DFT results

formula & space group & case & functional & result \\
\hline
IrTiY & P4/nmm & - & DFT (r2SCAN) & reflectivity for light of wavelength 450 nm 43 %; reflectivity for light of wavelength 550 nm 32 %; reflectivity for light of wavelength 633 nm 53 %; reflectivity for light of wavelength 650 nm 53 % \\
SrPdPtIn & R3m & - & DFT (r2SCAN) & DOS at the Fermi level (SOC included) 0.43 per eV per atom \\
C$_{28}$H$_{24}$N$_{8}$O$_{10}$Zn & P$\bar{1}$ & - & r2SCAN+rVV10 & shortest Zn–N distance 2.12 angstrom \\
Ca$_{5}$Cr$_{3}$O$_{13}$ & P1 & - & r2SCAN+U & calculated electronic band gap 0.3 eV \\
BeGdRbTe$_{3}$ & Cmcm & - & r2SCAN+rVV10 & ΔH$_{f}$ -1.2 eV per atom \\
CoSn$_{2}$Y$_{3}$ & Pnma & 119Sn Mössbauer spectroscopy & DFT (r2SCAN) & mean IS (vs. CaSnO$_{3}$ or SnO$_{2}$) 1.73 mm/s \\
C$_{18}$H$_{14}$O & P$\bar{1}$ & - & r2SCAN+rVV10 & shortest C–H distance 1.08 angstrom; shortest C–O distance 1.23 angstrom; shortest C–C distance 1.36 angstrom \\
ClIInRb & R3m & - & r2SCAN+rVV10 & electron effective mass m* 0.39 mₑ \\
C$_{4}$Fe$_{4}$GdSr & P4/mmm & - & DFT (r2SCAN) & Gd local moment 7.05 μ_B \\
Rb2SeBr2Cl4 & I4/mmm & - & r2SCAN+rVV10 shifted to the HSE06 gap & n$_{o}$(589 nm) 2.25; refractive index n in the crystallographic c direction at λ = 589 nm 2.57 \\
tricopper silicide (Cu$_{3}$Si) & Fm$\bar{3}$m & - & DFT (r2SCAN) & calculated electronic band gap 0.0 eV \\
PtZn3 & Pmmn & - & DFT (r2SCAN) & volume per atom 14 Å³/atom \\